First-principles data

We ran rev-vdW-DF2 on r2SCAN+rVV10 geometries on one N2 molecule in amorphous Si36N22C28H54 (SiCN:H, [H] = 39 at.%) (at the bottleneck of one cell, ring of 12 Si, 5 C and 7 N atoms, centered 1.42 Å from the nearest atom of the unperturbed glass, shortest contact N–H 2.06 Å) (remark: not checked against measurements; the glass is a bond-switching model) and found that its barrier to permeation (highest point of the easiest path through the glass, relative to the free gas) is 1.51 eV and its barrier to diffusion (highest point of the easiest path through the glass, relative to the lowest site) is 1.82 eV.

We ran r2SCAN-D4/SMD//B3LYP-D4 with 12 explicit outer waters on the aqueous equilibrium [Cr(H2O)6]³⁺ + C2O4²⁻ ⇌ [Cr(C2O4)(H2O)4]⁺ + 2 H2O (ligand, in any protonation state: oxalate) (remark: the same calculation in ωB97M-V/SMD missed its lab check; the method's mean absolute error on like measurements is 1.9 log units) and found that its log10 of the binding constant at 25 °C is 11.3.

We ran harmonic transition-state theory on optB88-vdW//rev-vdW-DF2 on the Si3H8* → SiH3SiH2SiH2* + H* step on the Si-terminated IrSi(011) slab (axes b < a < c) (remark: the same calculation in rev-vdW-DF2 missed its lab check on barriers; it probably has a faster way to split; no saddle was found on the path) and found that its log10 of the reaction probability per collision from the gas (300 °C) is 0.0.

We ran B3LYP-D4/C-PCM on Ge(OSiH3)3-SiH3 in water (prior to attack on the bond marked by the dash) and found that its Ge-Si distance (bond to the leaving group) is 2.385 Å.

When the asymmetric 26.5° grain boundary (7 -12 4)/(-13 -6 2) (Σ19) in L12 Al3Sc is calculated with r2SCAN meta-GGA (remark: a lower structure may exist; may depend on the cell's size), the excess volume per area is 0.49 Å, the shortest Al-Al distance is 2.45 Å, the shortest Al-Sc distance is 2.60 Å and the shortest Sc-Sc distance is 3.21 Å.

When gaseous TaHCl4⁺ (doublet, cation of: tetrachlorohydridotantalum) is calculated with ωB97X-D3(BJ), the Ta-H distance is 2.343 Å, the shortest Ta-Cl distance (center to ligand) is 2.206 Å, the longest Ta-Cl distance (center to ligand) is 2.213 Å, the smallest Cl-Ta-Cl angle is 105 degrees, the largest Cl-Ta-Cl angle is 113 degrees and the smallest Cl-Ta-H angle is 74 degrees.

When copper diffusing interstitially in Nb2N (diniobium nitride) (P-31m, No. 162) is calculated with r2SCAN meta-GGA, the Bader charge of Cu (at the transition state) is -0.80 e, the magnetic moment of Cu (at the transition state) is 0.0 μB, the relaxation volume (at the transition state) is 12.9 Å³, the shortest Cu-Nb distance (at the transition state) is 2.17 Å and the shortest Cu-N distance (at the transition state) is 2.72 Å.

We ran DLPNO-CCSD(T)/CBS//B3LYP-D4 plus ωB97M-V/SMD solvation on Si nitride Si-N bond cleavage by F⁻ (SiH(OH)2-NHSiH3 cluster, water as solvent) (extra explicit waters: 3, etchant: 1 M, mechanism: associative) (remark: this method missed its lab check) and found that its Gibbs energy of the reactant complex relative to the separated reactants (25 °C) is 25.8 kJ/mol, its Gibbs energy of the first transition state relative to the separated reactants (Si-F forms, 25 °C) is 38.2 kJ/mol, its Gibbs energy of the first intermediate relative to the separated reactants (adduct, 25 °C) is 31.7 kJ/mol, its Gibbs energy of the second transition state relative to the separated reactants (H transfer, 25 °C) is 68.3 kJ/mol, its Gibbs energy of the second intermediate relative to the separated reactants (adduct, 25 °C) is 58.2 kJ/mol and its Gibbs energy of the product complex relative to the separated reactants (25 °C) is 2.1 kJ/mol.

We ran LAK on r2SCAN geometries on a Zn atom (bonded to 5 O; 3.78 Å from the defect) at an O vacancy holding one H (charge -1; as H on metal; the missing O was bonded to 2 In and 2 Zn; nearest metals Zn at 1.8 Å, In at 2.0 Å, In at 2.3 Å, Zn at 2.4 Å and Zn at 3.3 Å) in amorphous ternary oxide containing indium and zinc in a mole ratio of 1 to 3 (remark: such values missed their lab check; a learned potential made the glass; it may ionize in a larger cell; metals trap two of the electrons, and in HSE06 such forms are almost never as stable as charge +1) and found that its quadrupole coupling C_Q of ⁶⁷Zn is -20.1 MHz.

We ran ωB97M-V//r2SCAN+rVV10 on RuCp2 adsorbed on amorphous HfO2 with 6.7 OH per nm² (molecular adsorption, coverage 0.84 nm⁻²) (remark: not checked against measurements; one small patch, and a learned potential made the glass) and found that its adsorption energy (negative if bound) is -1.14 eV.

When gaseous Fe(C4H6)(CO)3 (name: (butadiene)tricarbonyliron) is calculated with ωB97M-V//ωB97X-D3(BJ), the Fe 3d share of the extra electron's orbital in the rearranged anion is 63 %, the C 2p share of the extra electron's orbital in the rearranged anion is 16 %, the C 2s share of the extra electron's orbital in the rearranged anion is 9 %, the O 2p share of the extra electron's orbital in the rearranged anion is 6 %, the share of the extra electron's orbital in the rearranged anion that lies outside the free atoms' occupied shells is 5 % and the root-mean-square radius of the extra electron's orbital in the rearranged anion is 1.5 Å.

We ran PBEsol with a finer k-mesh on r2SCAN+rVV10 geometries on a shorted capacitor of polar (Pca21) Hf0.5Zr0.5O2 (001) between Ti-ended TiN(111) electrodes (8 cation planes thick, ordered alloy, rock-salt TiN strained to fit the film, abrupt single-domain model, polarization counted from cubic fluorite, polarized from bottom to top, with one O vacancy in the outermost layer at the top interface, one per 79 Å², neutral cell) (remark: not checked against measurements; the film became distorted at an interface) and found that its vacancy formation energy (relative to O2 at 0 K, uncorrected) is 5.22 eV.

We ran r2SCAN meta-GGA on sodium diffusing interstitially in cubic yttrium oxide (path: the lowest for long-range travel, charge +1) (remark: a rival form or path lies close; not checked against measurements) and found that its migration barrier at a hydrostatic volume change of -1.5% is 1.190 eV, its migration barrier at a hydrostatic volume change of +1.5% is 1.087 eV, its migration barrier at -2% biaxial strain in the (001) plane in the most favourable orientation is 1.147 eV, its migration barrier at +2% biaxial strain in the (001) plane in the most favourable orientation is 1.004 eV, its migration barrier at -1% strain under uniaxial stress along [110] in the most favourable orientation is 1.097 eV and its migration barrier at +1% strain under uniaxial stress along [110] in the most favourable orientation is 1.081 eV.

When the 8-formula-unit anatase TiO2 cell containing 2 In_Ti and 2 Cl_O (lowest-energy arrangement identified, unstressed, Cm, a ≤ b in the ideal anatase setting) is calculated with r2SCAN+rVV10 (remark: this method missed its lab check; the anatase cell is probably only metastable), the soft-mode frequency along a is 278 cm-1, the soft-mode frequency along b is 64 cm-1, the soft-mode frequency along c is 321 cm-1, the soft-mode share of the ionic permittivity along a is 0.29, the soft-mode share of the ionic permittivity along b is 0.21 and the soft-mode share of the ionic permittivity along c is 0.10.

When hydrogen diffusing interstitially in diamond (carbon) (path: the lowest for long-range travel, charge -1) is calculated with HSE06 hybrid DFT (remark: the same calculation in r2SCAN missed its lab check), the migration volume (positive if pressure raises the barrier) is -0.5 Å³, the slope of the migration barrier with tensile biaxial strain in the (001) plane (minimum over orientations) is -22 meV/%, the slope of the migration barrier with tensile biaxial strain in the (001) plane (maximum over orientations) is 128 meV/%, the slope of the migration barrier with tensile strain under uniaxial stress along [110] (minimum over orientations) is -135 meV/% and the slope of the migration barrier with tensile strain under uniaxial stress along [110] (maximum over orientations) is 114 meV/%.

When the reaction CH2CC* → CHCC* + H* on Si-terminated NbSi2(10-12) is calculated with harmonic transition-state theory on r2SCAN+rVV10//rev-vdW-DF2 (remark: the same calculation in rev-vdW-DF2 missed its lab check on barriers), the log10 of the forward rate constant in s⁻¹ (200 °C) is 4.4, the log10 of the forward rate constant in s⁻¹ (300 °C) is 5.9 and the log10 of the forward rate constant in s⁻¹ (400 °C) is 7.0.

We ran DFT-LDA on yttrium-doped TiO2 anatase (2 Y in place of titanium and 1 vacant oxygen site in 8 formula units) (stress-free P1 structure, lowest-energy arrangement identified, parent anatase axes, a ≤ b) (remark: not checked against measurements; the anatase cell is probably only metastable; the anatase cell is partly reconstructed; an anion lies between two sites, so this means little; includes local shifts around the defects) and found that its mean polar displacement of Ti along a is 0.047 Å, its mean polar displacement of Ti along b is 0.011 Å, its mean polar displacement of Ti along c is 0.060 Å and its ionic polarization from formal charges is 13.2 μC/cm².

When dissociative electron capture by gaseous WOBr2 to give WBr2⁻ and atomic oxygen is calculated with B2GP-PLYP-D3(BJ)//ωB97X-D3(BJ) (remark: not checked against measurements; a ground state's spin is unsure), the thermochemical threshold energy at 0 K is 5.95 eV.

We ran r2SCAN+rVV10 on Fe-substituted polar orthorhombic HfO2 with Fe on 6.25% of cation sites and 1.56% of the O sites vacant to compensate it (fully relaxed at zero stress, one Hf30Fe2O63 special quasirandom structure, uniform switching path that exchanges the polar and spacer layers) (remark: not checked against measurements) and found that its energy of the reversed state relative to the start, with the dopants left in place is 12.0 meV per formula unit and its spontaneous polarization (half the charge switched along c) is 50.3 μC/cm².

We ran rev-vdW-DF2 on the band of the umbrella of CH3 bonded to O (3 modes per cell) at the reacting site after the step O-H* + Hf(OMe)4 → O-Hf(OMe)3* + MeOH on hydroxylated α-Al2O3(0001), with 15.3 bridging OH per nm² (1.4 nm² cell) (remark: not checked against measurements; the product may have lower forms) and found that its infrared intensity (per cell, field normal to the surface) is 0.8 km/mol.

We ran optB88-vdW//rev-vdW-DF2 on the reaction Ru(acac)(CO)* → Ru(CO)* + acac* on Ru/Si-terminated CsCl-type RuSi(110) (acac: acetylacetonate) (remark: this method puts whole depositions too far uphill) and found that its reaction energy (each species adsorbed separately) is 0.91 eV.

We ran r2SCAN on r2SCAN+rVV10 geometries on an O atom (bonded to Mo, and to Ge of the surface) of intact adsorbed MoO2Cl2 on bare (100)-oriented germanium surface with asymmetric dimers in a primitive (2×2) pattern (adsorbate coverage of 0.78 per nm²) (remark: less sure, as electrons probably drifted into a level that the hole pulls down) and found that its Bader charge of O (with the core hole, counting its charge) is -0.69 e and its adsorbate's gain of Bader electrons with the core hole (which overstates the charge transfer) is 0.52.

We ran PBEsol ΔSCF on r2SCAN+rVV10 geometries on a Cl atom (in Cl3Ti; bonded to Ti, and to 2 Ru of the surface) of the adsorbed product of the step TiCl4 → TiCl3* + Cl* on bare (0001)-oriented ruthenium surface (adsorbate coverage of 0.99 per nm²) (remark: its lab check passed, but had no case like this; the product may have lower forms) and found that its core-level Cl 2p3/2 binding energy (from the Fermi level, calibrated to one measured line) is 199.17 eV.

We ran DFT (PBEsol) on a gold atom occupying a copper lattice site (AuCu) in theta-copper dialuminide (I4/mcm, No. 140) (remark: not checked against measurements) and found that its lowest principal value of the elastic dipole (positive if it expands the crystal) is 5.3 eV, its middle principal value of the elastic dipole (positive if it expands the crystal) is 5.3 eV and its highest principal value of the elastic dipole (positive if it expands the crystal) is 7.4 eV.